First-principles data

KLiMn2Si4O12 in C2/m by r2SCAN+U → incompressibility 77 GPa
TiGeO$_{3}$ in R-3 by AMSET (on r2SCAN's bands) → electron mobility μ$_{n}$ in the solar cell 19.6 cm² V⁻¹ s⁻¹, hole mobility in the cell 108.4 cm² V⁻¹ s⁻¹
Ni$_{2}$Ti$_{4}$C in Fd-3m by DFT-r2SCAN → shear modulus G 90 GPa, Young's modulus E 233 GPa
Bi$_{2}$Ba$_{5}$O$_{2}$ in C2/m, (100) facet by r2SCAN+rVV10 → specific surface energy 0.6 J m-2
C3H6ON2 in I41/a by r2SCAN+rVV10 → ρ 1.55 g/cm3, energy above the convex hull of competing phases 110 meV per atom, energy of cohesion 4.48 eV per atom
Zn$_{3}$HgTe$_{4}$ in Pmn2$_{1}$ by DFT-r2SCAN → incompressibility 47 GPa
Pr2RhB10 in No. 55 by DFT-r2SCAN → ΔH$_{f}$ -0.6 eV per atom
Rb$_{2}$BaC$_{2}$O$_{6}$ in R-3m by DFT-r2SCAN → (∂E$_{g}$/∂T)_V at T ≈ 300 K (fixed cell, r²SCAN phonons) -1.195 meV/K
AlIn$_{3}$P$_{4}$ in P-43m by DFT-r2SCAN → ΔH$_{f}$ -0.5 eV per atom
VAl$_{2}$O$_{5}$ in C2/c by r2SCAN+U → maximum local magnetic moment 0.80 μB, volume magnetization μ$_{0M}$ 0.00 T, energy by which FM order is favored over the best competing order -2 meV per magnetic atom
VZnAs$_{2}$S$_{6}$ in C2 by r2SCAN+rVV10 → net magnetization 0.0 μB/atom
ZrAs in Fm-3m by DFT-r2SCAN → shear modulus G 68 GPa, Young's modulus E 173 GPa
Ru$_{2}$TiHf in P4/mmm, (101) facet by DFT-r2SCAN → work function 3.9 eV
V$_{6}$SnO$_{12}$ in P-1 by a test of r2SCAN+U's magnetic order (no splitting calculated) (remark: not an altermagnet) → average altermagnetic splitting ⟨ΔE⟩ from HSE06 0.000 eV
Sr$_{5}$Si$_{2}$N$_{6}$ in C2/c by diffusion Monte Carlo on cohesion (with LDA's fixed nodes, against r2SCAN) → change in cohesive energy on going from DFT to diffusion QMC -0.04 eV per atom
BiSb in R3m by r2SCAN+rVV10 → net magnetization 0.0 μB/atom